amorphous Ga-Zn mixed oxide with a molar Ga-to-Zn ratio of 1:5, H atom (neighbours Zn at 1.56 Å (which has 3 O); nearest O at 2.68 and 2.76 Å) at interstitial H (charge -1; as H on metal; nearest metals Zn at 1.6 Å, Ga at 2.6 Å, Zn at 2.7 Å, Zn at 3.0 Å and Ga at 3.0 Å) | LAK on r²SCAN geometries (remark: such values missed their lab check, which had only other elements; a learned potential made the glass; usually not the lowest form at this charge; includes a lasting rearrangement of the glass) | quadrupolar coupling C_Q(²H): 0.067 MHz | asymmetry parameter of the nuclear quadrupole interaction: 0.07